Computed values

Within r²SCAN+rVV10, the reaction C5H7O2* + H2 → Hacac + H* at a full inhibitor layer of acetylacetone (enol) (bound by Hacac + OH* → C5H7O2* + H2O; 3.0 per nm²) on hydroxylated m-ZrO2(-111) with 4.5 bridging OH/nm² (slab cell with a surface area of 1.33 nm²) is found to have a length of the new H-Zr bond in the product of 2.02 Å.
a single gas-phase pair of neutral Ne and Ag atoms (head-on impact, CM-frame energies, lowest electronic state obtained) was studied in scalar-relativistic r²SCAN (remark: not checked against measurements), where its internuclear separation at closest approach for E = 1 eV equals 2.003 Å, its internuclear separation at closest approach for E = 3 eV equals 1.736 Å, its internuclear separation at closest approach for E = 10 eV equals 1.459 Å, its internuclear separation at closest approach for E = 30 eV equals 1.217 Å, its internuclear separation at closest approach for E = 100 eV equals 0.944 Å and its internuclear separation at closest approach for E = 300 eV equals 0.705 Å.
the reaction Ru(chd)(CO)3* → Ru(CO)3* + chd* on Ru(0001) precovered with 5.0 O per nm² (1.59 nm² cell, chd: 1,3-cyclohexadiene) was studied in harmonic transition-state theory on r²SCAN+rVV10//rev-vdW-DF2 (remark: the same calculation in rev-vdW-DF2 missed its lab check on clean surfaces' barriers; the path may rise further; only an estimate, as no saddle converged; may be too fast, as any rise to the separated fragments isn't counted), where its log10 of the forward rate coefficient in s⁻¹ at 200 °C equals -18.8, its log10 of the forward rate coefficient in s⁻¹ at 300 °C equals -12.9 and its log10 of the forward rate coefficient in s⁻¹ at 400 °C equals -8.7.
Within LAK on r²SCAN geometries, an O atom (neighbours Ga at 1.83 Å (which has 4 O), Zn at 1.94 Å (4 O), In at 2.14 Å (5 O); H at 2.25 Å; 2.25 Å from the defect) at interstitial H (charge 0; as H on metal; nearest metals Zn at 1.7 Å, Ga at 2.1 Å, Zn at 2.8 Å, Ga at 3.2 Å and In at 3.4 Å) in amorphous InGaZnO4 (cooled at 3 K/ps) (remark: a learned potential made the glass; this form is never the stable one in HSE06) is found to have an isotropic hyperfine interaction constant of the ¹⁷O nucleus of -82.0 MHz, a principal ¹⁷O hyperfine coupling constant of smallest magnitude of -59.0 MHz, an intermediate-magnitude principal value of the ¹⁷O hyperfine tensor of -60.0 MHz and a ¹⁷O hyperfine coupling Azz (largest-magnitude principal value) of -128 MHz.
An F atom (in FXe; bonded to Xe) of reacted XeF2 (split into FXe (on O) and F (on Si)) on a-SiO2 with OH coverage of 4.1 nm⁻² (θ = 0.69 nm⁻²) was studied in PBEsol ΔSCF on r²SCAN+rVV10 geometries (remark: not checked against measurements; one small patch, and a learned potential made the glass; the surface is metastable, as it has a lower form; other products may be lower; less sure, as electrons probably drifted into a level that the hole pulls down), where its F 1s CLS vs. Xe-bonded F in gas-phase XeF2 equals -1.37 eV.
Within rev-vdW-DF2//r²SCAN+rVV10, the reaction [C2H3O2]* + MoO2Cl2 → Cl* + [C2H3O2]MoO2Cl* at a full inhibitor layer of acetic acid (bound by AcOH → C2H3O2* + ½ H2; 6.7 per nm²) on bare Cu(111) (1.48 nm² cell) (remark: not checked against measurements; from a constrained structure, not a true saddle; the top may be a constrained point on the way into the layer) is found to have an apparent barrier (transition state vs. separated reactants) of 0.28 eV.
Within ωB97M-V//ωB97X-D3(BJ), the gas-phase reaction HfCp2Cl2 + cyclo[NHSiH2NHSiH2] → Hf(NHSiH2NHSiH2Cl)Cp2Cl (second reactant: a molecular model of a silazane ring of two Si; surface modeled: silicon nitride) (remark: not checked against measurements; a structure keeps a stray imaginary mode) is found to have an enthalpy of reaction at 298 K of -64.2 kJ mol⁻¹, a Gibbs free energy of the products relative to the reactants at 100 °C and 1 bar of 2.1 kJ mol⁻¹, a Gibbs free energy of the products relative to the reactants at 200 °C and 1 bar of 21.0 kJ mol⁻¹, a Gibbs free energy of the products relative to the reactants at 300 °C and 1 bar of 39.9 kJ mol⁻¹ and a Gibbs free energy of the products relative to the reactants at 400 °C and 1 bar of 58.7 kJ mol⁻¹.
Within r²SCAN+rVV10, a freestanding (110)-oriented HfO2 thin film 8 cation layers thick, cut from the ferroelectric orthorhombic Pca2_1 phase (polar c axis, +1.5% in-plane biaxial strain, unpassivated) (remark: the same calculation in HSE06 missed its lab check; the k-mesh can miss a band edge) is found to have an ionization energy from the bulk VBM averaged over both surfaces of 6.24 eV.